chalcopyrite CuGaSe2 in I-42d, +1% uniaxial strain along [110]
functional: HSEsol
computed band gap: 1.2 eV
measured: unstrained CuGaSe2 (chalcopyrite, I-42d): band gap 1.7 eV (direct)

Ga2In2SSe3 in P3m1, trigonal, +1.5% strain applied along the [1-100] axis
functional: PBE+D3(BJ)
volume: 26 Å³/atom

wurtzite AlN in P63mc
functional: HSE06@PBE
computed band gap: 5.5 eV
measured: band gap 6.2 eV (wurtzite, 298 K)

MgSn5O6 in P4mm, tetragonal
functional: PBE+D3(BJ)
hole mass (harmonic mean over directions): 1.402 m_e

L21 AlFe2V, +2% isotropic strain within the (110) plane
functional: PBE
lowest optical phonon at the zone centre (negative if imaginary): 211.7 cm⁻¹

PtCd2 in Fm-3m
functional: MACE-MPA-0 (machine-learned potential)
shear modulus (Hill average): 14.23 GPa
Young's modulus (Hill average): 40.20 GPa
elastic constant C11: 92.26 GPa
elastic constant C12: 68.78 GPa
elastic constant C44: 16.18 GPa

Ti2PbSrO6 in Pmm2, orthorhombic, +3% shear deformation between [001] and [100]
functional: LDA
remark: doubtful
mean electron mass: 0.70 m_e

Sn3N4 in P31c, trigonal, -2.4% strain applied along the [1-100] axis
functional: PBEsol
lattice constant a: 8.964 Å
lattice constant c: 6.633 Å
density: 5.836 g/cm³
mean distance to the nearest neighbour: 2.027 Å
shortest distance from Sn to its first shell of neighbours: 2.019 Å
longest distance from Sn to its first shell of neighbours: 2.063 Å
measured: unstrained Sn3N4 (γ, spinel, Fd-3m): density 7.42 g/cm³

Ti3Nb2N5 in I4/mmm, tetragonal, +1% strain applied along the [100] axis
functional: PBEsol
density of states within about 0.2 eV of the Fermi level: 0.438 states/eV per atom
energy relative to the unstrained cell: 1.276 meV/atom
uniaxial stress, positive in tension: 4.203 GPa

Ga4Cl7 in R-3m, rhombohedral
functional: r2SCAN
lattice constant a: 6.930 Å
lattice constant c: 42.95 Å
density: 2.939 g/cm³
mean distance to the nearest neighbour: 2.412 Å
shortest distance from Cl to its first shell of neighbours: 2.176 Å
longest distance from Cl to its first shell of neighbours: 2.372 Å

Zn2MgSeTe2 in P3m1, trigonal
functional: GW (G0W0 from PBE)
computed band gap: 1.3 eV

Zr2Se3S, free-standing 2D crystal, isotropic in-plane strain of -1.5%
functional: MS2
ionization energy: 5.9 eV